DFT results

[HSE06 on r2SCAN geometries] amorphous InGaZnO4 (cooled at 3 K/ps), Ga atom (bonded to 4 O at 1.82 to 1.88 Å), defect-free, quenched sample 7 (remark: such values missed their lab check; a learned potential made the glass): ⁷¹Ga C_Q = 24.6 MHz